First-principles data

* Ir<sub>2</sub>RuSi<sub>2</sub>(0001) surface (P-3m1), 10.2 Å thick film: PBEsol+DMFT largest screened d-shell local moment in the paramagnetic phase 0.139 μB, largest unscreened (instantaneous) d-shell local moment 1.403 μB, quasiparticle mass renormalization 1.106
* Sr3NiPbO6 (R-3c), S substituting for O, 1 in 24: PBEsol+DMFT largest screened d-shell local moment in the paramagnetic phase 1.869 μB, largest unscreened (instantaneous) d-shell local moment 1.908 μB
* AlRh<sub>4</sub>(110) surface (I4/m), 4.2 Å thick film: PBEsol+DMFT largest screened d-shell local moment in the paramagnetic phase 0.230 μB, largest unscreened (instantaneous) d-shell local moment 1.285 μB, quasiparticle mass renormalization 1.352
* Al<sub>3</sub>NiPt<sub>2</sub>Hf<sub>3</sub>(10-10) surface (P-62m), 6.1 Å thick film: PBEsol+DMFT largest screened d-shell local moment in the paramagnetic phase 0.034 μB, largest unscreened (instantaneous) d-shell local moment 0.994 μB, quasiparticle mass renormalization 1.014
* L12 CoNi3 (Pm-3m): PBEsol+DMFT largest screened d-shell local moment in the paramagnetic phase 1.409 μB, largest unscreened (instantaneous) d-shell local moment 1.792 μB, quasiparticle mass renormalization 3.131
* RhSb<sub>3</sub>Se<sub>8</sub> (R-3m): PBEsol+DMFT largest screened d-shell local moment in the paramagnetic phase 0.051 μB, largest unscreened (instantaneous) d-shell local moment 1.209 μB, quasiparticle mass renormalization 1.012
* Mn<sub>2</sub>Rb<sub>3</sub>Br<sub>7</sub> (I4/mmm), neutral rubidium vacancy (V<sub>Rb</sub>) (12-fold site), 24-atom simulation cell: PBEsol+DMFT (remark: not the ground state) largest screened d-shell local moment in the paramagnetic phase 4.716 μB, largest unscreened (instantaneous) d-shell local moment 4.752 μB
* ordered Hf<sub>0.5</sub>Ti<sub>0.5</sub>ZrO (Pm): PBEsol+DMFT largest screened d-shell local moment in the paramagnetic phase 0.057 μB, largest unscreened (instantaneous) d-shell local moment 1.504 μB, quasiparticle mass renormalization 1.079